Simulation summary

According to r2SCAN+rVV10, SiMe3Cl adsorbed on Si(111), with one F on each top Si atom (not dissociated, surface concentration 0.87E14 cm-2) (remark: an idealized termination) has an E_def(surface) of 0.01 eV, an adsorbate contribution to the deformation energy of 0.00 eV, an interaction energy between the distorted adsorbate and distorted surface of -0.28 eV and an E_c^nl contribution to E_ads of -0.22 eV.
According to r2SCAN+rVV10, TaCl5 adsorbed on bare θ-TaN(0001), ending in Ta (coverage 1.12 per nm², intact) (remark: partly dissociated, with a bond stretched by over 18%; the surface is metastable, as it has a lower form; at best metastable, as a reacted form is lower in r2SCAN+rVV10) has an E_def(surface) of 0.22 eV, an adsorbate contribution to the deformation energy of 3.35 eV, an interaction energy between the distorted adsorbate and distorted surface of -8.78 eV, an E_c^nl contribution to E_ads of -0.90 eV, a change in zero-point vibrational energy on adsorption of 0.01 eV and a harmonic wavenumber of the highest-frequency adsorbate mode of 335 cm^-1.